Computed values

Task: estimate the r²SCAN+rVV10 result for Ta(110) on Al2O3(11−20) (corundum structure) (remark: this method failed a lab check: a work of adhesion's change between two substrates).
Answer: work of separation 2.42 J/m², work of adhesion (at most twice the metal's surface energy) 2.42 J/m² and contact angle 98.8 degrees

Q: What does r²SCAN+rVV10 give for Im-3m Cs(100) on Pnma PdGe(101)?
A: The work of separation is 1.19 J/m², the shortest distance across is 3.34 Å and the contact potential is -2.84 eV.

Q: What does r²SCAN+rVV10 give for monoclinic MgWO<sub>4</sub>(11-1) grown on hexagonal CdSe(10-10)?
A: The work of separation is 0.448 J/m², the shortest distance across is 2.43 Å and the interface dipole is -0.0385 eV.

Q: What does r²SCAN+rVV10 give for P-3m1 ZrSe2(0001) on P42/mnm SnO2(100)?
A: The work of separation is 0.307 J/m², the shortest distance across is 3.10 Å and the interface dipole is -0.525 eV.

Q: What does r²SCAN+rVV10 give for cubic BaTe(100) grown on cubic ZnS(110)?
A: The work of separation is 0.376 J/m², the shortest distance across is 2.74 Å and the interface dipole is -1.23 eV.

Q: What does r²SCAN+rVV10 give for tetragonal ThOSe(001) grown on cubic BaSnO<sub>3</sub>(100)?
A: The work of separation is 0.707 J/m², the shortest distance across is 2.80 Å and the interface dipole is -0.844 eV.

Task: estimate the r²SCAN+rVV10 result for cubic Co<sub>2</sub>MnSn(111) grown on orthorhombic TiSi(001).
Answer: work of separation 4.06 J/m², shortest distance across 2.18 Å and contact potential 0.184 eV

Task: estimate the r²SCAN+rVV10 result for hexagonal WN(10-10) grown on hexagonal AuSn(10-10).
Answer: work of separation 0.777 J/m², shortest distance across 2.24 Å and contact potential 0.771 eV

Q: What does r²SCAN+rVV10 give for Pm-3m Cu3Au(111) on P63/mmc Nb4AlC3(0001)?
A: The work of separation is 3.91 J/m², the shortest distance across is 2.61 Å and the contact potential is 0.258 eV.

Task: estimate the r²SCAN+rVV10 result for monoclinic Ni<sub>3</sub>Sn<sub>4</sub>(001) grown on cubic SrTiO<sub>3</sub>(100) (remark: this method failed a lab check: work of separation).
Answer: work of separation 1.26 J/m²

Task: estimate the r²SCAN+rVV10 result for rhombohedral Zr<sub>3</sub>O(10-11) grown on orthorhombic GeSe(001) (remark: this method failed a lab check: work of separation).
Answer: work of separation 2.91 J/m²

Q: What does r²SCAN+rVV10 give for rhombohedral KYS<sub>2</sub>(10-14) grown on cubic InP(110)?
A: The work of separation is 0.640 J/m², the shortest distance across is 2.67 Å and the interface dipole is -1.51 eV.

Q: What does r²SCAN+rVV10 give for rhombohedral NaTmS<sub>2</sub>(10-14) grown on cubic GaAs(110), coincidence cell 2?
A: The work of separation is 0.529 J/m², the shortest distance across is 2.48 Å and the interface dipole is -0.954 eV.

Task: estimate the r²SCAN+rVV10 result for tetragonal Sn(101) grown on orthorhombic TaB(010), coincidence cell 4.
Answer: work of separation 3.57 J/m², shortest distance across 2.78 Å and contact potential 0.0734 eV

Task: estimate the r²SCAN+rVV10 result for hexagonal Ti<sub>2</sub>AlC(0001) grown on cubic PbTiO<sub>3</sub>(110) (remark: this method failed a lab check: work of separation).
Answer: work of separation 3.72 J/m²

Q: What does r²SCAN+rVV10 give for cubic TmIn<sub>3</sub>(110) grown on cubic GaAs(110) (remark: this method failed a lab check: work of separation)?
A: The work of separation is 1.28 J/m².